When Hf2Ta3C5 (space group R-3m) (+1% strain applied along the [1-100] axis) is calculated with RPBE, the near-Fermi-level density of states (DOS, window half-width ≈ 0.2 eV) is 0.257 states/eV per atom, the energy relative to the unstrained structure is 1.737 meV/atom and the uniaxial stress (+ tensile, − compressive) is 4.613 GPa.

As measured, Pd (Fm-3m) has a shear modulus of 43 GPa (polycrystal, 298 K, coarse-grained, ultrasonic), a Young's modulus of 112 GPa, a C11 of 227 GPa (fcc, 300 K) and a C12 of 176.1 GPa (0 K, adiabatic). We ran LDA on palladium (Pd) (space group Fm-3m) and found that its near-Fermi-level density of states (DOS, window half-width ≈ 0.2 eV) is 2.055 states/eV per atom, its average v_F is 3.071 10⁵ m/s, its arithmetic mean of the Voigt and Reuss shear moduli is 57.32 GPa, its VRH-averaged elastic modulus E is 158.6 GPa, its stiffness matrix element C11 is 272.6 GPa and its stiffness matrix element C12 is 204.1 GPa.

When a 2D form of WSeTe is calculated with PBE, the near-Fermi-level density of states (DOS, window half-width ≈ 0.2 eV) is 0.255 states/eV per atom.

Experimentally, Fe (Im-3m) has an ordered moment of 2.2 μB (for Fe, polarized neutron diffraction). We ran LDA on bcc iron and found that its near-Fermi-level density of states (DOS, window half-width ≈ 0.2 eV) is 0.904 states/eV per atom, its average v_F is 4.212 10⁵ m/s, its spin polarisation of the electronic states near the Fermi level is 45.49 % and its largest on-site spin moment is 2.202 μB.